DFT results

We ran HSE06@PBE on P2O5 [Fdd2] and found that its theoretical smallest direct gap is 7.604 eV.
When ordered Cd0.75Hg0.25Se [Pm] is calculated with HSE06+D3(BJ), the theoretical smallest direct gap is 1.141 eV.
We ran DFT (PBEsol) on Na2Si2Se5 [Cmcm] (-2.25% biaxial strain in the (100) plane) and found that its theoretical smallest direct gap is 2.314 eV.
In experiments on In0.5Ga0.5P (alloy, F-43m), the band gap is 1.9 eV (298 K, direct, random alloy (disordered Ga/In)). We ran B3PW91 on ordered In0.5Ga0.5P [P3m1] and found that its theoretical smallest direct gap is 1.730 eV.
We ran HSE06@PBE on zincblende beryllium monosulfide [F-43m] and found that its theoretical smallest direct gap is 6.814 eV.
We ran GW (G0W0@PBEsol) on Sc2GaAlO6 (scandium gallium aluminum oxide) [P-6m2] and found that its theoretical smallest direct gap is 5.330 eV.
We ran HSE03 on In4TeSeS2 [P3m1] (ε_biax = +3% in the (0001) plane) (remark: doubtful: the step to a band edge, which was taken from another method's bands, may not hold here) and found that its theoretical smallest direct gap is 0.282 eV.
When a sheet of WMoS4 (+2% uniaxial strain in its plane, at right angles to a shortest lattice vector) is calculated with DFT (PBE), the theoretical smallest direct gap is 1.631 eV.
We ran revPBE on K2TaNbO6 (potassium tantalum niobium oxide) [P4/mmm] and found that its theoretical smallest direct gap is 2.039 eV.
When Zr3Hf3N4O6 [Cm] (shear strain of +0.75% between the [001] and [100] directions) is calculated with DFT (PBEsol), the theoretical smallest direct gap is 2.935 eV.
We ran r2SCAN+rVV10 on ordered CdS0.6Se0.4 [R3m] and found that its theoretical smallest direct gap is 1.067 eV.
We ran HSE06@PBE on CdZn2O3 (cadmium zinc oxide) [Cm] and found that its theoretical smallest direct gap is 1.555 eV.
When BaPbZr2O6 (barium lead zirconium oxide) [I4mm] is calculated with HSE06 hybrid DFT, the theoretical smallest direct gap is 4.961 eV.
When B2NP [R3m] (ε_biax = -0.8% in the (0001) plane) is calculated with DFT (PBEsol) (remark: doubtful: the gap is so narrow that the bands may be crossed or inverted), the theoretical smallest direct gap is 1.386 eV.
We ran DFT (PBEsol) on MgAs2TiS6 [R3] and found that its theoretical smallest direct gap is 1.080 eV.
When MgCdZn2S4 [P3m1] (-0.75% biaxial strain in the (0001) plane) is calculated with HSE06+D3(BJ), the theoretical smallest direct gap is 2.790 eV.
When SnZnO2 (tin zinc oxide) [P4mm] (at a pressure of 6 GPa) is calculated with DFT-LDA, the theoretical smallest direct gap is 1.262 eV.
When La4N2S3 [Pnnm] is calculated with HSE06@PBE, the theoretical smallest direct gap is 2.665 eV.
When AsSI (arsenic sulfoiodide) [Pnma] (+2% equibiaxial strain in (001), other strain components zero) is calculated with PBE0@PBE, the theoretical smallest direct gap is 2.986 eV.
We ran r2SCAN meta-GGA on Rb4SnO4 [P-1] and found that its theoretical smallest direct gap is 2.727 eV.
When Na2GeS3 [Cmc21] (in the Ag2GeS3 lattice) is calculated with PBE0@PBE, the theoretical smallest direct gap is 4.151 eV.
When In5Al2PAs6 [Imm2] is calculated with HSEsol, the theoretical smallest direct gap is 1.012 eV.
When Mg4SSeTe2 [P-42m] is calculated with HSE06 hybrid DFT, the theoretical smallest direct gap is 2.716 eV.
We ran DFT-LDA on Pb2ZrTiO6 (lead zirconate titanate 50/50) [Pmm2] (+2% equibiaxial strain in (010), other strain components zero) and found that its theoretical smallest direct gap is 2.198 eV.
We ran GW (G0W0@LDA) on Al3PAs2 [P3m1] and found that its theoretical smallest direct gap is 2.591 eV.
When MgCaAsBr [Pmm2] is calculated with r2SCANh, the theoretical smallest direct gap is 2.175 eV.
When ordered In0.5Al1.5O3 [R3] is calculated with PBE+D3, the theoretical smallest direct gap is 3.594 eV.
When RbCdF3 (rubidium trifluorocadmate) [Pm-3m] (in the RbZnF3 lattice) is calculated with GW (G0W0@PBE), the theoretical smallest direct gap is 9.664 eV.
When ordered GaSe0.25S0.75 [P3m1] (ε_biax = -0.8% in the (0001) plane) is calculated with DFT-LDA, the theoretical smallest direct gap is 1.542 eV.
When MgCdSSe [P3m1] (+3.6% uniaxial strain along [11-20], other dimensions held) is calculated with PBE0@PBE, the theoretical smallest direct gap is 3.181 eV.
When a free-standing 2D crystal of GeSb2Te4 (GST-124) (uniaxial ε = -1% along the shortest lattice translation) is calculated with HSE06@PBE, the theoretical smallest direct gap is 1.159 eV.
We ran GW (G0W0@PBE) on ScInN2 [P3m1] (-0.75% biaxial strain in the (0001) plane) and found that its theoretical smallest direct gap is 2.174 eV.